Computed values

formula  system  functional  remark  result
N_O point defect close to the interface of amorphous HfO$_{2}$ on amorphous InGa$_{3}$Zn$_{2}$O$_{8}$  layer: amorphous HfO$_{2}$, distance from interface 1: 1.1 Å, bonded atoms: 3 Hf  HSE06  one site in one model; a metastable level; includes a wider rearrangement of the stack; not converged with the cell's size; this method missed its lab check; includes rebonding  Franck–Condon (vertical) transition level from charge +3 to +4, above E$_{v}$ of a-InGa$_{3}$Zn$_{2}$O$_{8}$ 0.63 eV; lattice relaxation energy following the vertical +3 → +4 transition 2.14 eV; mass-weighted displacement ΔQ between charge states +4 and +3 25.0 amu^½ Å
interstitial Ga near the interface of amorphous Al2O3 on amorphous InGa3Zn2O8  6.8 Å into the amorphous InGa3Zn2O8 from interface 1, bonded to 4 O at charge +3, bonded to 1 In + 3 O at charge +1  HSE06  one site in one model; one charge is only metastable; includes a wider rearrangement of the stack; not converged with the cell's size; this method missed its lab check; includes rebonding  Franck–Condon (vertical) transition level from charge +2 to +3, above E$_{v}$ of a-InGa$_{3}$Zn$_{2}$O$_{8}$ 0.66 eV; lattice relaxation energy following the vertical +2 → +3 transition 3.66 eV; mass-weighted displacement ΔQ between charge states +3 and +2 35.7 amu^½ Å